PtTi4O10 (P42/mnm) by r²SCAN+U -> density 5.73 g/cm³, energy above competing phases 15 meV/atom
K2ZnSe2 (Ibam) by r²SCAN -> density 3.40 g/cm³, energy above competing phases -48 meV/atom, cohesive energy 2.88 eV/atom
Cs5BaPd9Se12 (Fmm2) by r²SCAN -> density 5.80 g/cm³, energy above competing phases 43 meV/atom, cohesive energy 3.58 eV/atom, states at Fermi level 0.35 per eV per atom
Ca2Pt2O7 (Fd-3m) by r²SCAN -> density 7.25 g/cm³, energy above competing phases 39 meV/atom, cohesive energy 4.81 eV/atom, states at Fermi level 0.49 per eV per atom
Sr2Y2As3 (R-3m) by optB86b-vdW -> density 4.43 g/cm³, energy above competing phases 86 meV/atom, states at Fermi level 0.34 per eV per atom
NaY6Zr2N9 (P-6m2) by r²SCAN -> density 5.64 g/cm³, energy above competing phases 58 meV/atom, cohesive energy 6.24 eV/atom
Ti7Ta2Pd11 (P4mm), no spin by r²SCAN -> density 9.85 g/cm³, cohesive energy 5.22 eV/atom, states at Fermi level 0.578 per eV per atom
Ti2OsIr2Ge2 (R3m) by r²SCAN -> density 12.53 g/cm³, energy above competing phases -42 meV/atom, cohesive energy 6.36 eV/atom